tetragonal NbP (001)/orthorhombic InGaN$_{2}$ (010) [wurtzite (10-10)] Schottky contact by r2SCAN+rVV10 with HSE06 band edges (remark: this method failed a lab check: a barrier's change between two metals on one substrate) => electron injection barrier -0.103 eV, hole injection barrier 1.70 eV
tetragonal CoPt (001)/orthorhombic SrBi$_{2}$Ta$_{2}$O$_{9}$ (100) Schottky contact by r2SCAN+rVV10 with HSE06 band edges (remark: this method failed a lab check: a barrier's change between two metals on one substrate) => electron injection barrier 0.803 eV, hole injection barrier 2.93 eV
fcc Ag (100)/rhombohedral CuGaO$_{2}$ (01$\bar{1}$2) Schottky contact by r2SCAN+rVV10 with HSE06 band edges (remark: this method failed a lab check: a barrier's change between two metals on one substrate) => electron injection barrier 0.613 eV, hole injection barrier 1.83 eV
rock-salt ThP (100)/orthorhombic Na$_{2}$PtO$_{2}$ (001) Schottky contact, coincidence cell 2 by r2SCAN+rVV10 with HSE06 band edges (remark: this method failed a lab check: a barrier's change between two metals on one substrate) => electron injection barrier 1.04 eV, hole injection barrier 2.14 eV